Calculated properties

At the LDA level, Ge2SnS3Se3 (P3m1) (remark: doubtful: it includes the strain energy of another functional's geometry) shows a formation enthalpy of -0.29 eV atom⁻¹.
At the r2SCAN level, CoRuVSi3 (R3m) (+2% biaxial strain in the (0001) plane) (remark: without LO-TO splitting) shows a highest Γ-point phonon frequency of 349 cm^-1.
According to MS-B86bl, InZrSc2 (P4/mmm) has a density of electronic states g(E) within roughly 0.4 eV on either side of the Fermi level of 0.924 states/eV per atom.
At the BLYP level, CsNaCdSe2 (I-4m2) shows a mean atomic volume of 34.3 A^3/atom.
At the PET-OMat-S (machine-learned potential) level, CuMnSrP2 (I-4m2) (remark: not the ground state) shows a bulk modulus K of 61 GPa.
According to r2SCAN+rVV10, Sn7Ge6PbSi2 (Pm) has a density of electronic states g(E) within roughly 0.4 eV on either side of the Fermi level of 0.080 states/eV per atom and a ΔE_mix vs. Pm Sn7Ge6Si3 and Pm Sn7Ge6Pb3 of 16.62 meV/atom.
At the r2SCAN level, ordered Ge0.125Si0.875 (P3m1) (-0.5% biaxial strain in the (10-10) plane) shows an E_strain of 0.737 meV/atom and an average in-plane stress (tensile positive) of -1.138 GPa.
At the r2SCAN level, ZnCd2BeTe4 (I-4) (remark: without LO-TO splitting) shows a highest Γ-point phonon frequency of 418 cm^-1.
At the GAM level, ordered Mg0.5Hg0.5S (I-42d) shows a formation enthalpy of -0.51 eV atom⁻¹.
At the GFN1-xTB (tight binding) level, ordered Sn0.25Si0.75 (R-3m) (+3% biaxial strain in the (0001) plane) (remark: without LO-TO splitting) shows a highest Γ-point phonon frequency of 457 cm^-1.
At the GLLB-SC level, CS2 (Cmce) (at 6 GPa) shows a calculated Eg^dir of 3.370 eV.
According to DD-RSH-CAM, Al2CuAgTe4 (I-42m) has a calculated Eg^dir of 1.483 eV.